r²SCAN gives CuSc₂TaN₄ [P2₁/c] a theoretical density of 6.75 g cm⁻³, a formation energy with respect to competing phases of 44 meV per atom and an energy of cohesion of 6.35 eV/atom.